Simulation summary

Q: What does r²SCAN+rVV10 give for one CH4 molecule in amorphous GeS2 (at one cell's lowest site, centred 3.77 Å from the nearest atom of the undisturbed glass, closest contact H to S 3.24 Å, at rest) (remark: a learned potential made the glass)?
A: The largest harmonic wavenumber of the guest species with the host immobilized is 3120 cm⁻¹, the rigid-host harmonic frequency ω of guest mode 2 (in descending order of frequency) is 3120 cm⁻¹, the 3rd highest harmonic eigenfrequency of the guest with the glass immobilised is 3110 cm⁻¹, the guest harm. vib. freq. (4th highest, glass fixed) is 3000 cm⁻¹, the guest harm. vib. freq. (5th highest, glass fixed) is 1530 cm⁻¹ and the guest harm. vib. freq. (6th highest, glass fixed) is 1530 cm⁻¹.

Q: What does r²SCAN+rVV10 give for one H2 molecule in amorphous Hf2Si2O5N2 (at one cell's lowest site, centred 2.58 Å from the nearest atom of the undisturbed glass, closest contact H to O 2.39 Å, at rest) (remark: a learned potential made the glass)?
A: The largest harmonic wavenumber of the guest species with the host immobilized is 4380 cm⁻¹, the rigid-host harmonic frequency ω of guest mode 2 (in descending order of frequency) is 500 cm⁻¹, the 3rd highest harmonic eigenfrequency of the guest with the glass immobilised is 380 cm⁻¹, the guest harm. vib. freq. (4th highest, glass fixed) is 300 cm⁻¹ and the guest harm. vib. freq. (5th highest, glass fixed) is 200 cm⁻¹.

Q: What does r²SCAN+rVV10 give for one Kr atom in Zr₂Al₂O₇ in non-crystalline form (at rest in the lowest-energy site of one cell, centered 2.19 Å from the nearest atom of the pristine glass, shortest contact Kr–O 2.61 Å) (remark: a learned potential made the glass; bonds of the glass change)?
A: The largest harmonic wavenumber of the guest species with the host immobilized is 180 cm⁻¹, the rigid-host harmonic frequency ω of guest mode 2 (in descending order of frequency) is 180 cm⁻¹ and the 3rd highest harmonic eigenfrequency of the guest with the glass immobilised is 100 cm⁻¹.

Q: What does r²SCAN+rVV10 give for one H2O molecule in GeSe₂ in non-crystalline form (TS geometry at one supercell's bottleneck, centred 2.47 Å from the nearest atom of the empty host, with a closest H–Se contact of 2.38 Å) (remark: a learned potential made the glass; bonds of the glass change; a lower path may be missing; the top is approximate, as no saddle converged)?
A: The largest harmonic wavenumber of the guest species with the host immobilized is 3770 cm⁻¹, the rigid-host harmonic frequency ω of guest mode 2 (in descending order of frequency) is 3580 cm⁻¹, the 3rd highest harmonic eigenfrequency of the guest with the glass immobilised is 1520 cm⁻¹, the guest harm. vib. freq. (4th highest, glass fixed) is 450 cm⁻¹, the guest harm. vib. freq. (5th highest, glass fixed) is 290 cm⁻¹ and the guest harm. vib. freq. (6th highest, glass fixed) is 270 cm⁻¹.

Task: estimate the r²SCAN+rVV10 result for one triplet O2 molecule in Al₂O₃ in non-crystalline form (TS geometry at one supercell's bottleneck, centred 1.63 Å from the nearest atom of the empty host, with a closest O–Al contact of 1.92 Å) (remark: a learned potential made the glass; bonds of the glass change; the search can miss sites where the gas takes an electron or reacts; for the intact gas, which may also react with the glass; the gas reacts beyond the saddle; the gas is partly an ion, which semilocal DFT favours; some of the gas's spin passes to the glass; a lower path may be missing).
Answer: largest harmonic wavenumber of the guest species with the host immobilized 1110 cm⁻¹, rigid-host harmonic frequency ω of guest mode 2 (in descending order of frequency) 450 cm⁻¹, 3rd highest harmonic eigenfrequency of the guest with the glass immobilised 390 cm⁻¹, guest harm. vib. freq. (4th highest, glass fixed) 310 cm⁻¹ and guest harm. vib. freq. (5th highest, glass fixed) 220 cm⁻¹

Task: estimate the r²SCAN+rVV10 result for one H2 molecule in LaAlO₃ in non-crystalline form (at rest in the lowest-energy site of one cell, centered 2.58 Å from the nearest atom of the pristine glass, shortest contact H–O 2.27 Å) (remark: a learned potential made the glass).
Answer: largest harmonic wavenumber of the guest species with the host immobilized 4150 cm⁻¹, rigid-host harmonic frequency ω of guest mode 2 (in descending order of frequency) 800 cm⁻¹, 3rd highest harmonic eigenfrequency of the guest with the glass immobilised 550 cm⁻¹, guest harm. vib. freq. (4th highest, glass fixed) 460 cm⁻¹, guest harm. vib. freq. (5th highest, glass fixed) 400 cm⁻¹ and guest harm. vib. freq. (6th highest, glass fixed) 350 cm⁻¹